DFT results

crystal & functional & remark & static permittivity of the film along the normal \\
\hline
HfO2(010) [Pbca] grown on Ta(100) [Im-3m] & r²SCAN+rVV10 & this method missed its lab check & 22.6 \\
LaAlO3(110) [Pm-3m] grown on CoSi2(110) [Fm-3m] & r²SCAN+rVV10 & this method missed its lab check & 29.6 \\
Nb2O5(100) [C2/c] grown on Ru(0001) [P6_3/mmc] & r²SCAN+rVV10 & carriers leaked into the film; it rests on a soft mode; this method missed its lab check & 39.7 \\
Al2O3(100) [C2/m] grown on IrO2(101) [P4_2/mnm] & r²SCAN+rVV10 & this method missed its lab check & 8.13 \\
C2/m Al2O3(100) on Im-3m Ta(110) & r²SCAN+rVV10 & this method missed its lab check & 8.10 \\
BaF2(111) [Fm-3m] grown on WN(0001) [P-6m2] & r²SCAN+rVV10 & this method missed its lab check & 7.40 \\
Pnma LaLuO3(100) on Fm-3m Au(110) & r²SCAN+rVV10 & this method missed its lab check & 25.5 \\
Pnma YF3(010) on Fm-3m TaN(100) & r²SCAN+rVV10 & this method missed its lab check & 8.96 \\